First-principles data

Formula; System; Functional; Remark; Result
normal-density amorphous SiO2 generated by bond switching; one He atom, diffusion bottleneck of a single cell, in an Si7O7 ring, centered 2.44 Å from the closest atom of the guest-free glass, closest contact d(He–O) = 2.47 Å; r2SCAN on r2SCAN+rVV10 geometries; "the same calculation in r2SCAN+rVV10 missed its lab check on average over such films; the glass is a bond-switching model"; "permeation barrier (highest point on the lowest-barrier path through the glass, relative to the free gas) 0.12 eV; migration barrier from the lowest-energy site to the highest saddle point on the most favorable path through the glass 0.13 eV"
a-SiC:H with 42 at.% H (modeled as Si40C44H60); one NO molecule, at the bottleneck of one simulation cell, centered 1.61 Å from the nearest atom of the unperturbed glass, shortest guest–host contact N···H 1.92 Å; r2SCAN+rVV10; "not checked against measurements; the glass is a bond-switching model; the search can miss sites where the gas takes an electron or reacts; for the intact gas, which may also react with the glass"; "permeation barrier (highest point on the lowest-barrier path through the glass, relative to the free gas) 0.74 eV; migration barrier from the lowest-energy site to the highest saddle point on the most favorable path through the glass 0.98 eV; ΔE_ZPE for the barrier to permeation 0.05 eV"
amorphous fluorinated silicon oxide (SiOF) with 7 at.% fluorine (simulation cell Si36F8O68); one H2O molecule; r2SCAN on r2SCAN+rVV10 geometries; "not checked against measurements; the glass is a bond-switching model; in some cells one of the path's saddles is unconfirmed, so the barrier may be too low"; "median Ea for permeation (highest transition state on the easiest route through the glass vs. the free gas, n = 5 cells) 0.11 eV; median migration energy Em of 5 model cells (deepest site to the peak of the lowest-barrier path across the glass) 0.44 eV"
a-SiCN:H (39 at.% H, Si36N22C28H54); one CO2 molecule; PBE0-D3(BJ) on r2SCAN+rVV10 geometries; "not checked against measurements; the glass is a bond-switching model; for the intact gas, which may also react with the glass; in some cells the top is approximate, as no saddle converged"; "median Ea for permeation (highest transition state on the easiest route through the glass vs. the free gas, n = 5 cells) 0.22 eV; median migration energy Em of 5 model cells (deepest site to the peak of the lowest-barrier path across the glass) 0.59 eV"
amorphous ZrSiO4; one He atom, at one cell's bottleneck, in a ring of 5 Zr, 4 Si and 9 O atoms, centred 2.05 Å from the nearest atom of the undisturbed glass, closest contact He to O 2.22 Å; r2SCAN on r2SCAN+rVV10 geometries; "the same calculation in r2SCAN+rVV10 missed its lab check on average over such films; a learned potential made the glass"; "permeation barrier (highest point on the lowest-barrier path through the glass, relative to the free gas) 0.53 eV; migration barrier from the lowest-energy site to the highest saddle point on the most favorable path through the glass 0.45 eV"
amorphous sp² network of BN; one NH3 molecule, diffusion bottleneck of a single cell, in an B6N6 ring, centered 1.88 Å from the closest atom of the guest-free glass, closest contact d(H–N) = 1.82 Å; rev-vdW-DF2 on r2SCAN+rVV10 geometries; "not checked against measurements; the glass is a bond-switching model; for the intact gas, which may also react with the glass; a lower path may be missing"; "permeation barrier (highest point on the lowest-barrier path through the glass, relative to the free gas) 3.07 eV; migration barrier from the lowest-energy site to the highest saddle point on the most favorable path through the glass 4.61 eV"
porous organosilicate glass (SiCOH) with two methyl groups to three Si (modelled as Si27C18O45H54); one triplet O2 molecule, at one cell's bottleneck, centred 2.79 Å from the nearest atom of the undisturbed glass, closest contact O to H 2.81 Å; rev-vdW-DF2 on r2SCAN+rVV10 geometries; "not checked against measurements; the glass is a bond-switching model; the search can miss sites where the gas takes an electron or reacts; the top is approximate, as no saddle converged"; "permeation barrier (highest point on the lowest-barrier path through the glass, relative to the free gas) -0.13 eV; migration barrier from the lowest-energy site to the highest saddle point on the most favorable path through the glass 0.07 eV"
vitreous HfO2; one Ar atom, diffusion bottleneck of a single cell, in an Hf5O5 ring, centered 1.35 Å from the closest atom of the guest-free glass, closest contact d(Ar–O) = 2.39 Å; r2SCAN+rVV10; "not checked against measurements; a learned potential made the glass; bonds of the glass change; a lower path may be missing"; "permeation barrier (highest point on the lowest-barrier path through the glass, relative to the free gas) 6.86 eV; migration barrier from the lowest-energy site to the highest saddle point on the most favorable path through the glass 5.28 eV; ΔE_ZPE for the barrier to permeation 0.04 eV"
organosilicate glass (SiCOH) with 25% of the bridging O atoms replaced by CH2 (Si32C16O48H32 supercell); one CO2 molecule, in the ring of 8 Si and 8 O atoms forming one cell's bottleneck, centred 2.13 Å from the nearest atom of the undisturbed network, closest approach 2.10 Å (O to H); r2SCAN+rVV10; "not checked against measurements; the glass is a bond-switching model"; "permeation barrier (highest point on the lowest-barrier path through the glass, relative to the free gas) 0.06 eV; migration barrier from the lowest-energy site to the highest saddle point on the most favorable path through the glass 0.47 eV; ΔE_ZPE for the barrier to permeation 0.03 eV"
borophosphosilicate glass with three B and two P to 14 Si (modelled as Si28B6P4O75); one HF molecule, at one cell's bottleneck, in a ring of 6 Si, 1 B and 7 O atoms, centred 1.99 Å from the nearest atom of the undisturbed glass, closest contact H to O 1.60 Å; rev-vdW-DF2 on r2SCAN+rVV10 geometries; "not checked against measurements; the glass is a bond-switching model; for the intact gas, which may also react with the glass"; "permeation barrier (highest point on the lowest-barrier path through the glass, relative to the free gas) 0.43 eV; migration barrier from the lowest-energy site to the highest saddle point on the most favorable path through the glass 0.77 eV"
P2O5-SiO2 glass with an atomic ratio Si:P of 8:1 (model composition Si32P4O74); one Ne atom, in the ring of 10 Si, 1 P and 11 O forming one cell's limiting constriction, whose centre lies 2.21 Å from the nearest atom of the undistorted network, shortest contact 2.41 Å for Ne···O; PBE0-D3(BJ) on r2SCAN+rVV10 geometries; "not checked against measurements; the glass is a bond-switching model"; "permeation barrier (highest point on the lowest-barrier path through the glass, relative to the free gas) 0.38 eV; migration barrier from the lowest-energy site to the highest saddle point on the most favorable path through the glass 0.47 eV"
a-SiCN:H (21 at.% H, Si46N32C26H28); one He atom, in the ring of 10 Si, 6 C and 4 N atoms forming one cell's bottleneck, centered 1.73 Å from the closest atom of the undeformed glass, with a closest contact of 1.93 Å between He and H; rev-vdW-DF2 on r2SCAN+rVV10 geometries; "not checked against measurements; the glass is a bond-switching model"; "permeation barrier (highest point on the lowest-barrier path through the glass, relative to the free gas) 0.22 eV; migration barrier from the lowest-energy site to the highest saddle point on the most favorable path through the glass 0.26 eV"
hydrogenated amorphous carbon (a-C:H, 36 at.% H, C96H54 cell); one H2 molecule, in the limiting constriction of one cell, whose centre lies 1.69 Å from the nearest atom of the undistorted network, shortest contact 1.77 Å for H···H; PBE0-D3(BJ) on r2SCAN+rVV10 geometries; "the same calculation in r2SCAN+rVV10 missed its lab check on average over such films; the glass is a bond-switching model"; "permeation barrier (highest point on the lowest-barrier path through the glass, relative to the free gas) 0.51 eV; migration barrier from the lowest-energy site to the highest saddle point on the most favorable path through the glass 0.64 eV"
amorphous SiO_x network with stoichiometry x = 1.75 (represented by Si40O70); one Ar atom, diffusion bottleneck of a single cell, in an Si7O7 ring, centered 1.96 Å from the closest atom of the guest-free glass, closest contact d(Ar–O) = 2.60 Å; rev-vdW-DF2 on r2SCAN+rVV10 geometries; "not checked against measurements; the glass is a bond-switching model"; "permeation barrier (highest point on the lowest-barrier path through the glass, relative to the free gas) 1.19 eV; migration barrier from the lowest-energy site to the highest saddle point on the most favorable path through the glass 1.47 eV"
vitreous HfSiO4; one H2 molecule, in the ring of 2 Hf, 4 Si and 6 O forming one cell's limiting constriction, whose centre lies 1.89 Å from the nearest atom of the undistorted network, shortest contact 2.26 Å for H···O; r2SCAN on r2SCAN+rVV10 geometries; "not checked against measurements; a learned potential made the glass"; "permeation barrier (highest point on the lowest-barrier path through the glass, relative to the free gas) 0.82 eV; migration barrier from the lowest-energy site to the highest saddle point on the most favorable path through the glass 0.80 eV"
amorphous Si2N2O; one Ar atom; r2SCAN+rVV10; "not checked against measurements; a learned potential made the glass"; "median Ea for permeation (highest transition state on the easiest route through the glass vs. the free gas, n = 5 cells) 4.83 eV; gas permeation activation barrier with zero-point vibrational energy (free gas to the highest point on the easiest path through the amorphous matrix, median for 5 cells) 4.87 eV"
SiBCN (amorphous, 8 at% H, model formula Si28B24N54C8H10); one HF molecule, at the diffusion bottleneck of one supercell, ring containing 5 Si, 4 B, 1 C and 8 N, centred 1.73 Å from the nearest atom of the undistorted network, closest approach F···H 1.79 Å; r2SCAN+rVV10; "not checked against measurements; the glass is a bond-switching model; for the intact gas, which may also react with the glass"; "permeation barrier (highest point on the lowest-barrier path through the glass, relative to the free gas) -0.20 eV; migration barrier from the lowest-energy site to the highest saddle point on the most favorable path through the glass 0.71 eV; ΔE_ZPE for the barrier to permeation 0.05 eV"
hydrogen-free silicon oxycarbide glass with 9 atomic percent carbon (simulated as Si42C10O64); one HF molecule; rev-vdW-DF2 on r2SCAN+rVV10 geometries; "not checked against measurements; the glass is a bond-switching model; for the intact gas, which may also react with the glass; in some cells a lower path may be missing, or one of the path's saddles is unconfirmed, so the barrier may be too low"; "median Ea for permeation (highest transition state on the easiest route through the glass vs. the free gas, n = 5 cells) -0.10 eV; median migration energy Em of 5 model cells (deepest site to the peak of the lowest-barrier path across the glass) 0.43 eV"
a-SiN:H with 20 at.% H (Si44N62H26 model); one NO molecule, diffusion bottleneck in a single cell, Si8N8 ring, centred 1.18 Å from the closest atom of the pristine glass, closest N···N contact 1.94 Å; PBE0-D3(BJ) on r2SCAN+rVV10 geometries; "not checked against measurements; the glass is a bond-switching model; the search can miss sites where the gas takes an electron or reacts; for the intact gas, which may also react with the glass; the gas is partly an ion, which semilocal DFT favours"; "permeation barrier (highest point on the lowest-barrier path through the glass, relative to the free gas) 1.47 eV; migration barrier from the lowest-energy site to the highest saddle point on the most favorable path through the glass 1.52 eV"
low-k organosilicate glass (SiCOH) with a 1:1 CH3:Si ratio (Si22C22O33H66 supercell); one CH4 molecule, at the bottleneck of one simulation cell, centered 1.79 Å from the nearest atom of the unperturbed glass, shortest guest–host contact H···O 2.25 Å; r2SCAN+rVV10; "not checked against measurements; the glass is a bond-switching model; one of the path's saddles is unconfirmed, so the barrier may be too low; a lower path may be missing"; "permeation barrier (highest point on the lowest-barrier path through the glass, relative to the free gas) 0.30 eV; migration barrier from the lowest-energy site to the highest saddle point on the most favorable path through the glass 0.59 eV; ΔE_ZPE for the barrier to permeation 0.08 eV"
vitreous Ta2O5; one Ar atom, at the bottleneck of one simulation cell, centered 1.24 Å from the nearest atom of the unperturbed glass, shortest guest–host contact Ar···O 2.64 Å; r2SCAN+rVV10; "not checked against measurements; a learned potential made the glass; bonds of the glass change; one of the path's saddles is unconfirmed, so the barrier may be too low"; "permeation barrier (highest point on the lowest-barrier path through the glass, relative to the free gas) 3.78 eV; migration barrier from the lowest-energy site to the highest saddle point on the most favorable path through the glass 3.14 eV; ΔE_ZPE for the barrier to permeation 0.03 eV"
vitreous Si4O5N2; one He atom, in the ring of 6 Si, 1 N and 5 O forming one cell's limiting constriction, whose centre lies 2.13 Å from the nearest atom of the undistorted network, shortest contact 2.27 Å for He···O; r2SCAN+rVV10; "not checked against measurements; a learned potential made the glass"; "permeation barrier (highest point on the lowest-barrier path through the glass, relative to the free gas) 0.37 eV; migration barrier from the lowest-energy site to the highest saddle point on the most favorable path through the glass 0.41 eV; ΔE_ZPE for the barrier to permeation 0.05 eV"
amorphous Zr2Al2O7; one He atom, at one cell's bottleneck, in a ring of 3 Al, 1 Zr and 4 O atoms, centred 1.66 Å from the nearest atom of the undisturbed glass, closest contact He to O 1.97 Å; r2SCAN+rVV10; "not checked against measurements; a learned potential made the glass"; "permeation barrier (highest point on the lowest-barrier path through the glass, relative to the free gas) 1.95 eV; migration barrier from the lowest-energy site to the highest saddle point on the most favorable path through the glass 1.79 eV; ΔE_ZPE for the barrier to permeation 0.10 eV"
vitreous ZrO2; one H2 molecule, diffusion bottleneck of a single cell, in an Zr4O4 ring, centered 1.55 Å from the closest atom of the guest-free glass, closest contact d(H–O) = 1.33 Å; PBE0-D3(BJ) on r2SCAN+rVV10 geometries; "not checked against measurements; a learned potential made the glass; for the intact gas, which may also react with the glass"; "permeation barrier (highest point on the lowest-barrier path through the glass, relative to the free gas) 1.58 eV; migration barrier from the lowest-energy site to the highest saddle point on the most favorable path through the glass 1.60 eV"
Si36O75H6 model of amorphous SiO2 with a 1:6 OH-to-Si ratio; one H2O molecule, diffusion bottleneck of a single cell, in an Si7O7 ring, centered 1.8 Å from the closest atom of the guest-free glass, closest contact d(H–O) = 1.76 Å; PBE0-D3(BJ) on r2SCAN+rVV10 geometries; "not checked against measurements; the glass is a bond-switching model; a lower path may be missing"; "permeation barrier (highest point on the lowest-barrier path through the glass, relative to the free gas) 0.64 eV; migration barrier from the lowest-energy site to the highest saddle point on the most favorable path through the glass 1.32 eV"
amorphous SiOCN with 11% H (modelled as Si40O40N18C10H14); one CO molecule, at one cell's bottleneck, in a ring of 8 Si, 1 C, 2 N and 5 O atoms, centred 2.18 Å from the nearest atom of the undisturbed glass, closest contact C to H 2.36 Å; r2SCAN on r2SCAN+rVV10 geometries; "not checked against measurements; the glass is a bond-switching model; for the intact gas, which may also react with the glass"; "permeation barrier (highest point on the lowest-barrier path through the glass, relative to the free gas) 0.46 eV; migration barrier from the lowest-energy site to the highest saddle point on the most favorable path through the glass 0.53 eV"
vitreous Ga2O3; one H2 molecule, diffusion bottleneck of a single cell, in an Ga4O4 ring, centered 1.98 Å from the closest atom of the guest-free glass, closest contact d(H–O) = 1.89 Å; rev-vdW-DF2 on r2SCAN+rVV10 geometries; "not checked against measurements; a learned potential made the glass; for the intact gas, which may also react with the glass"; permeation barrier (highest point on the lowest-barrier path through the glass, relative to the free gas) 1.54 eV
vitreous Nb2O5; one He atom; r2SCAN+rVV10; "not checked against measurements; a learned potential made the glass"; "median Ea for permeation (highest transition state on the easiest route through the glass vs. the free gas, n = 5 cells) 0.53 eV; gas permeation activation barrier with zero-point vibrational energy (free gas to the highest point on the easiest path through the amorphous matrix, median for 5 cells) 0.59 eV; median migration energy Em of 5 model cells (deepest site to the peak of the lowest-barrier path across the glass) 0.57 eV; ZPVE-corrected diffusion energy barrier (top of the easiest percolation path through the glass, lowest-energy site taken as zero, median over 5 cells) 0.60 eV"
amorphous Al2O3; one He atom; PBE0-D3(BJ) on r2SCAN+rVV10 geometries; "not checked against measurements; a learned potential made the glass"; "median Ea for permeation (highest transition state on the easiest route through the glass vs. the free gas, n = 5 cells) 1.51 eV; median migration energy Em of 5 model cells (deepest site to the peak of the lowest-barrier path across the glass) 1.35 eV"
organosilicate glass (SiCOH) with one methyl group to three Si (modelled as Si30C10O55H30); one HCl molecule, at one cell's bottleneck, centred 1.02 Å from the nearest atom of the undisturbed glass, closest contact H to O 1.89 Å; rev-vdW-DF2 on r2SCAN+rVV10 geometries; "not checked against measurements; the glass is a bond-switching model"; "permeation barrier (highest point on the lowest-barrier path through the glass, relative to the free gas) 0.46 eV; migration barrier from the lowest-energy site to the highest saddle point on the most favorable path through the glass 0.89 eV"